Computed values

formula  symmetry  system  theory  remark  ω_max(Γ) [1/cm]
Ca6Mg2O  Fm-3m  -  PBEsol  without LO-TO splitting  252
ReCrB2  Amm2  -  r2SCAN  without LO-TO splitting  769
kotulskite (PdTe)  P63/mmc  +0.5% biaxial strain in the (0001) plane  rev-vdW-DF2  without LO-TO splitting  167
Sc2IrCu  Fm-3m  -  HSE06  without LO-TO splitting  273
Au2CdI4  P-42m  -  LDA  without LO-TO splitting  155
magnesium hexafluorostannate  R-3  -  PET-OMat-S (machine-learned potential)  without LO-TO splitting  599
Cd3Zn3S2Se4  P3m1  -1.6% strain applied along the [1-100] axis  PET-OMat-S (machine-learned potential)  without LO-TO splitting  300
MgY2Rh  P4/mmm  -  MACE-MPA-0 (machine-learned potential)  without LO-TO splitting  195